Q: What does hybrid DFT (HSE06) give for a Si$_{Zr}$ center in monoclinic ZrO$_2$ (P2$_1$/c)?
A: The transition level above valence band (+4/+2) is 0.67 eV, the transition level below conduction band (+4/+2) is 4.58 eV, the transition level above valence band (+2/0) is 1.30 eV, the transition level below conduction band (+2/0) is 3.96 eV, the transition level above valence band (0/-1) is 4.62 eV and the transition level below conduction band (0/-1) is 0.63 eV.

Q: What does r2SCAN with HSE06 band edges give for a Se$_{i}$ center in Sc$_2$SeS$_2$ (Immm) (remark: further charges may be stable)?
A: The transition level above valence band (+4/+3) is 0.06 eV, the transition level below conduction band (+4/+3) is 2.07 eV, the transition level above valence band (+3/0) is 0.22 eV, the transition level below conduction band (+3/0) is 1.90 eV, the transition level above valence band (0/-1) is 1.92 eV and the transition level below conduction band (0/-1) is 0.21 eV.

Q: What does r2SCAN with HSE06 band edges give for a N$_{S}$ center in In$_5$Bi$_3$S$_{12}$ (C2/m) (site 4i at 0.19 0 0.35)?
A: The zero phonon line (electron capture at charge 0) is 1.52 eV, the relaxation energy (electron capture at charge 0) is 0.79 eV, the mean phonon energy (electron capture at charge 0) is 21 meV, the lower bound on the Huang Rhys factor (electron capture at charge 0) is 37.2, the classical barrier to nonradiative capture (electron capture at charge 0) is 0.17 eV and the emission peak if radiative (electron capture at charge 0) is 0.74 eV.

Q: What does r2SCAN+U give for the (110) surface of V2SiO4 (Fd-3m) (ending in half a plane of V over O)?
A: The outer atoms move out from slab middle (V) is -0.12 Å.

Q: What does DFT (r2SCAN) give for the (331) surface of half-Heusler HfIrSb (F-43m) (ending in Sb over Ir and, on the other side, ending in Hf over Ir)?
A: The mean surface energy is 1.93 J/m² and the mean tensile surface stress averaged over directions is 1.7 N/m.

Q: What does r2SCAN+rVV10 with HSE06 band edges give for ordered Mg$_{0.25}$Cd$_{0.75}$Te (Amm2)?
A: The p type limit above valence band is -0.01 eV and the n type limit below conduction band is -0.15 eV.

Task: estimate the r2SCAN+rVV10 result for the (100) surface of Ba12Ga3O4 (Im-3) (ending in Ba4Ga3 over 2 Ba).
Answer: work function 2.51 eV

Task: estimate the r2SCAN with HSE06 band edges result for Ga on Ag's site in Ag2GaBSe4 (I-4) (site 2a at 0 0 0) (remark: further charges may be stable).
Answer: emission width at 300 K (hole capture at charge +1) 0.36 eV